Computed values

DFT-LDA gives rhombohedral Cd2Mg2KSb3 (R-3m) (remark: doubtful: the gap is so narrow that the bands may be inverted) an orientationally averaged effective hole mass (harmonic average) of 0.071 m₀.

GGA-PBEsol gives BaMgOS (P63mc) an orientationally averaged effective hole mass (harmonic average) of 2.940 m₀, a polycrystalline shear modulus in the Voigt-Reuss-Hill approximation of 24.79 GPa, a Young's modulus E in the Hill approximation of 65.16 GPa, an elastic constant C11 of 93.12 GPa and an elastic constant C12 of 47.77 GPa.

GGA-PBEsol gives K3RbBeP2 (R3m) (remark: doubtful) an orientationally averaged effective hole mass (harmonic average) of 2.759 m₀.

r2SCAN+SOC predicts that monoclinic ZnSrBa2S4 (P2/m) (remark: doubtful) has an orientationally averaged effective hole mass (harmonic average) of 0.577 m₀.

vdW-DF2 predicts that YHTe2 (P21/m) has an orientationally averaged effective hole mass (harmonic average) of 0.401 m₀ and a max. Γ phonon freq. (computed cell) of 1977 cm^-1.

AK13 gives rhombohedral AlGa3InSb5 (R3m) an orientationally averaged effective hole mass (harmonic average) of 0.114 m₀.

r2SCAN+SOC gives LiAgGa2Se4 (I-4) an orientationally averaged effective hole mass (harmonic average) of 0.420 m₀.

r²SCAN gives trigonal Mg2CaSe3 (P-3m1) an orientationally averaged effective hole mass (harmonic average) of 0.438 m₀.

HSE gives tetragonal BiZn2Sr2SbF2 (P4mm) (remark: doubtful) an orientationally averaged effective hole mass (harmonic average) of 0.261 m₀.

rVV10 predicts that GeScSbSe (P3m1) (remark: doubtful: the gap is so narrow that the bands may be inverted) has an orientationally averaged effective hole mass (harmonic average) of 0.982 m₀.

PBEsol+SOC gives trigonal TiSi4C5 (P3m1) an orientationally averaged effective hole mass (harmonic average) of 0.743 m₀.

GGA-PBEsol predicts that monoclinic Na4CsH5 (C2/m) has an orientationally averaged effective hole mass (harmonic average) of 1.262 m₀, a polycrystalline shear modulus in the Voigt-Reuss-Hill approximation of 12.16 GPa, a Young's modulus E in the Hill approximation of 28.70 GPa, a max. Γ phonon freq. (computed cell) of 953.5 cm^-1, a Poisson's ratio (Voigt–Reuss–Hill average) of 0.180 and a longitudinal sound speed in the polycrystalline material of 3.828 km/s.

r²SCAN gives rhombohedral Pb2MgGe2S5 (R3m) an orientationally averaged effective hole mass (harmonic average) of 0.182 m₀.

r2SCAN+D3(BJ) gives Tl2TeSeO6F2 (Pm) an orientationally averaged effective hole mass (harmonic average) of 1.333 m₀ and a max. Γ phonon freq. (computed cell) of 819.1 cm^-1.

MVS gives LiCaScF6 (P3) (remark: doubtful) an orientationally averaged effective hole mass (harmonic average) of 4.381 m₀.

DFT-LDA gives cubic CaSrGe (F-43m) an orientationally averaged effective hole mass (harmonic average) of 0.480 m₀, a polycrystalline shear modulus in the Voigt-Reuss-Hill approximation of 20.23 GPa, a Young's modulus E in the Hill approximation of 51.16 GPa, an elastic constant C11 of 77.01 GPa and an elastic constant C12 of 15.83 GPa.

GGA-PBEsol predicts that monoclinic Sc2SSe2 (C2/m) has an orientationally averaged effective hole mass (harmonic average) of 0.358 m₀, a polycrystalline shear modulus in the Voigt-Reuss-Hill approximation of 37.86 GPa, a Young's modulus E in the Hill approximation of 92.65 GPa, a Poisson's ratio (Voigt–Reuss–Hill average) of 0.224 and a longitudinal sound speed in the polycrystalline material of 5.035 km/s.

GGA-PBEsol gives rhombohedral AlScN2 (R3m) (at 16 gigapascals) (remark: doubtful) an orientationally averaged effective hole mass (harmonic average) of 2.175 m₀.

TM predicts that trigonal GaInScN3 (P3m1) has an orientationally averaged effective hole mass (harmonic average) of 0.666 m₀.

r²SCAN gives orthorhombic Cd3MgS3Te (Pmn2_1) (remark: doubtful) an orientationally averaged effective hole mass (harmonic average) of 0.528 m₀.

WC gives hexagonal LiZnAs (lithium zinc arsenide) (P6_3/mmc) an orientationally averaged effective hole mass (harmonic average) of 0.150 m₀.

DFT-LDA gives SrMg2H6 (P-31m) (remark: doubtful) an orientationally averaged effective hole mass (harmonic average) of 0.816 m₀.

r²SCAN predicts that cubic RuLuKH6 (F-43m) (remark: doubtful) has an orientationally averaged effective hole mass (harmonic average) of 9.076 m₀.

HLE16 gives orthorhombic MgCa2SrO4 (Cmmm) an orientationally averaged effective hole mass (harmonic average) of 1.139 m₀.

TASK predicts that monoclinic In2NaKI2Br2 (P2/m) has an orientationally averaged effective hole mass (harmonic average) of 1.012 m₀.

DFT-LDA gives rhombohedral Li2KSb (R3m) (remark: doubtful) an orientationally averaged effective hole mass (harmonic average) of 0.413 m₀.

TASK gives rhombohedral In4HgAs4S (R3m) an orientationally averaged effective hole mass (harmonic average) of 0.096 m₀.

HSE03+SOC predicts that monoclinic Ga2In2PSbAs2 (Pm) (remark: doubtful: the gap is so narrow that the bands may be inverted) has an orientationally averaged effective hole mass (harmonic average) of 0.052 m₀.

GGA-PBEsol gives NaLiSn2Cl6 (R3) an orientationally averaged effective hole mass (harmonic average) of 1.649 m₀, a polycrystalline shear modulus in the Voigt-Reuss-Hill approximation of 4.88 GPa, a Young's modulus E in the Hill approximation of 13.29 GPa, an elastic constant C11 of 24.44 GPa and an elastic constant C12 of 17.45 GPa.

GGA-PBEsol predicts that tetragonal CdRb2GeSe4 (I-42m) has an orientationally averaged effective hole mass (harmonic average) of 0.597 m₀, a polycrystalline shear modulus in the Voigt-Reuss-Hill approximation of 10.96 GPa, a Young's modulus E in the Hill approximation of 28.23 GPa, an elastic constant C11 of 38.21 GPa and an elastic constant C12 of 11.72 GPa.

r²SCAN predicts that rhombohedral GeSnO3 (R-3c) has an orientationally averaged effective hole mass (harmonic average) of 1.298 m₀.

r²SCAN predicts that Al5AgSe8 (F-43m) has an orientationally averaged effective hole mass (harmonic average) of 0.793 m₀ and a max. Γ phonon freq. (computed cell) of 384.9 cm^-1.